Computed values

When a substitutional manganese impurity at the germanium site (site 5 of 7) in Ge7C5 [Cm] (1 in every 21 substituted) is calculated with r²SCAN+rVV10, the electronic DOS in a window of about ±0.4 eV centered on the Fermi energy is 0.157 states/eV per atom, the spin polarisation of the electronic states near the Fermi level is 11.92 %, the net magnetic moment of the simulation cell (spin only) is 4.033 μ_B and the maximum site-projected spin moment is 3.289 μ_B.

We ran r²SCAN on a neutral vacant rhodium site (site 3 of 5) in ScZr3Rh12 [P4/mmm] (32-atom supercell, referenced to the pure elements) and found that its E_form is 2.2 eV.

We ran WC+SOC on ZnIn2 [Fm-3m] (remark: doubtful) and found that its electronic DOS in a window of about ±0.4 eV centered on the Fermi energy is 0.325 states/eV per atom.

When a substitutional iron impurity at the zinc site (site 1 of 2) in Zn3V2O8 [Cmce] (1 in every 6 substituted) is calculated with mTASK, the net magnetic moment of the simulation cell (spin only) is 4 μ_B and the maximum site-projected spin moment is 3.757 μ_B.

When a 2D sheet of HMnCl3 [P-1] (2 ML) is calculated with HSE (remark: not the ground state), the calculated energy band gap is 4.7 eV.

When a neutral vacant gallium site (site 1 of 2) in Ga4Al3As7 [C2] (supercell of 28 atoms) is calculated with LDA (remark: doubtful: the moment doesn't fit the electron count, so bands are partly filled on this k-mesh), the net magnetic moment of the simulation cell (spin only) is 0.544 μ_B and the maximum site-projected spin moment is 0.139 μ_B.

When the (110) surface of BaZnIn4 [Cmcm] (4.5 Å film) is calculated with HSE, the E_vac − EF is 3.3 eV.

We ran HSE on a substitutional hafnium impurity at the titanium site in TiBi4 [C2/c] (1 in every 6 substituted) and found that its electronic DOS in a window of about ±0.4 eV centered on the Fermi energy is 0.537 states/eV per atom.

When the (1 1 0) surface plane of Nb2WMo [P4/mmm] (4.5-Å-thick slab) is calculated with r²SCAN+rVV10 (remark: doubtful), the electronic DOS in a window of about ±0.2 eV centered on the Fermi energy is 1.448 states/eV per atom.

When the (11-20) surface plane of KCaSbI6 [P312] (11.8-Å-thick slab) is calculated with GGA-PBEsol, the surface energy is 0.2 J/m2.

We ran GGA-PBEsol on a substitutional fluorine impurity at the oxygen site (site 4 of 4) in K2H2Co3V2O10 [C2/m] (1 in every 20 substituted) and found that its lattice constant a is 14.98 Å, its unit-cell parameter b is 5.838 Å, its c-axis length is 5.188 Å, its mean nearest-neighbor distance dNN of the dopant site is 1.841 Å and its change in cell volume per atom is 1.211 %.

We ran GGA-PBEsol on a substitutional phosphorus impurity at the sulfur site (6-fold site) in Nb6SnS8 [P-3] (1 in every 16 substituted) and found that its lattice constant a is 9.453 Å, its c-axis length is 3.372 Å, its average distance from the dopant site to its 6 nearest neighbors is 2.517 Å and its change in cell volume per atom is 0.129 %.